At the r²SCAN level, an O atom (bonded to 1 In and 3 Zn; 2.70 Å from the defect) at an O vacancy holding two H (charge +2; as one H on metal and a hydroxyl; the missing O was bonded to 2 In, 1 Ga and 1 Zn; nearest metals Ga at 2.0 Å, In at 2.2 Å, Zn at 2.5 Å, In at 2.5 Å and Zn at 3.2 Å) in amorphous InGaZnO4 (remark: such values missed their lab check; a learned potential made the glass) shows an oxygen-17 quadrupolar coupling C_Q of -2.37 MHz and a ηQ of 0.60. According to RPBE//rev-vdW-DF2, NiCl2* → NiCl* + Cl* on Ni/Si-terminated NiSi(111) (remark: this method puts whole depositions too far uphill) has a ΔE_rxn (species adsorbed separately) of -0.87 eV. At the DD-RSH-CAM level, C_Zr in ZrO2 (zirconia) (P42/nmc) shows a maximum stable charge state of 4 e and a lowest stable defect charge state of -4 e. At the rev-vdW-DF2 level, an ordered monolayer of the carboxylic acid C13H23F3O2 (R-COOH → RCOO* + ½ H2, R = 12,12,12-trifluorododecyl) on pristine (0001) facet of Ru (3.97 molecules/nm², 1 per cell) shows a tail gauche bond count of 0 per cell, a mean number of adsorbate–substrate bonds of 2 per molecule and a bond length ⟨r(O_mol–Ru_surf)⟩ of 2.10 Å.